Computed values

1. metal-insulator-metal structure with W(110) electrodes and an amorphous HfO2 dielectric, Hf atom (bonded to 5 O at 2.05 to 2.17 Å and 1 W at 3.32 Å; 2.7 Å into the amorphous HfO2 from the electrode's outer plane) in a stack: r2SCAN ΔSCF (remark: atoms' shifts narrowly missed their lab check; one small model of the interface; the stack has a lower, rebuilt form; a final state screened by an electron from the metal, up to 1 eV under the poorly screened one; the shift's zero is unsure by a few tenths of an eV; the frozen core made Hf's shifts 21% too large in test molecules) Hf 4f XPS chemical shift referenced to the average binding energy of amorphous HfO2 sites 3 to 5.5 Å from the metal -0.59 eV
2. amorphous In-Ga-Zn-O (In:Ga:Zn = 2:1:1), Ga atom (bonded to 4 O; 3.69 Å from the defect) at interstitial H (charge -1; as H on metal; nearest metals Ga at 1.7 Å, Ga at 1.7 Å, Ga at 2.8 Å, Ga at 3.1 Å and Zn at 3.3 Å): HSE06 on r2SCAN geometries (remark: such values missed their lab check; a learned potential made the glass; usually not the lowest form at this charge) nuclear quadrupole coupling constant C_Q of ⁷¹Ga -17.6 MHz
3. a-In-Ga-O (cation ratio In:Ga = 1:1), In atom (bonded to 7 O at 2.09 to 2.53 Å), defect-free, quenched sample 4: LAK on r2SCAN geometries (remark: such values missed their lab check, which had only other elements; a learned potential made the glass) C_Q(¹¹⁵In) -184 MHz
4. amorphous Si3N4, surface groups: 4.3 NH2/nm² + 4.3 NH/nm², Mo(CO)6 adsorbed on a full inhibitor layer of hexafluoroacetylacetone (enol) (bound by Hhfac + NH2* → C5HO2F6* + NH3; 1.7 per nm²), less one molecule per cell,, 1.16 nm² cell, gas at 10 Pa: transition-state theory on rev-vdW-DF2//r2SCAN+rVV10 (remark: not checked against measurements; one patch of a glass that a learned potential made; the slab has a lower form; with estimated vibrations) log10 of the equilibrium fractional coverage by the intact molecule at 250 °C, ignoring reactions -8.0
5. amorphous SiO2 surface bearing 4.1 OH groups per nm², reaction [CH3O3S]* + Ru(tmm)(CO)3 → [CH3O3S]Ru(tmm)(CO)2* + CO (Ru(tmm)(CO)3 = tricarbonyl(trimethylenemethane)ruthenium) at a full inhibitor layer of methanesulfonic acid (bound by MeSO3H + OH* → CH3SO3* + H2O; 3.4 per nm²), 1.45 nm² cell, gas at 10 Pa: transition-state theory on ωB97M-V//r2SCAN+rVV10 (remark: not checked against measurements; from a constrained structure, not a true saddle; one patch of a glass that a learned potential made; the slab has a lower form; with estimated vibrations) Arrhenius activation energy for reaction from the adsorbed state (250 °C) 2.26 eV, log10 of the rate constant from the adsorbed state in s⁻¹ at 250 °C -9.8, lg(k_rev/s⁻¹), T = 250 °C 7.5, log10 of the reaction probability at 250 °C -21.5
6. reaction Ru(C2H5)Cp(CO)2* → Ru(cyclo[CCHCHCHCH])(C2H5)(CO)2* + H* on Ru(0001) precovered with 3.1 C2H5 per nm², 1.59 nm² cell: r2SCAN+rVV10//rev-vdW-DF2 (remark: the same calculation in rev-vdW-DF2 missed its lab check on clean surfaces' barriers) activation barrier relative to the adsorbed reactant 0.55 eV, transition-state level on the energy profile, with the gas-phase reactant as zero -2.70 eV, TS energy shift, covered minus clean surface, gas-referenced 0.47 eV
7. TiN(111), with a full layer of O in the places of the next N, and H on one O in three, C atom (in C6H16N, which has no bond to the surface; bonded to 2 H, N and C; one of 3 alike) of reacted NEt3 (turned into C6H16N (with H from the slab, with no bond to the surface)), coverage 1.08 per nm²: PBEsol ΔSCF on r2SCAN+rVV10 geometries (remark: not checked against measurements; an idealized termination; other products may be lower; the hole is probably overscreened in this small cell; a charge-transfer final state, so the main line may lie higher) core-level C 1s binding-energy shift (relative to C bonded to 2 H, N and C in gaseous NEt3, after adding the adsorbate-free surface's work function) 0.19 eV
8. clean InP(110), reaction SiH4(g) → SiH3* + H* (dissociative adsorption; SiH3 goes to the P atom and H to the In atom) at two bonded surface atoms (bare In and bare P), 1.47 nm² cell: RPBE//r2SCAN+rVV10 (remark: r2SCAN+rVV10 missed its lab check on barriers) intrinsic activation energy (adsorbed state to transition state) 1.16 eV, TS energy relative to isolated reactants 1.26 eV, reverse activation barrier E_a,r 1.34 eV, maximum cumulative rise in energy from any state to a later one on the reaction profile, net of any dips 1.26 eV